We ran HSEsol on In4B2N4AsP (Cm) (lattice fixed to that of Ga4B2N4AsP) and found that its calculated smallest valence-to-conduction band gap at the same k-point is 1.011 eV.
We ran hybrid DFT (HSE06) on Lu2O2Te (P-3m1) (ε_biax = -1% in the (10-10) plane) (remark: without LO-TO splitting) and found that its top zone-centre optical mode is 486 cm-1.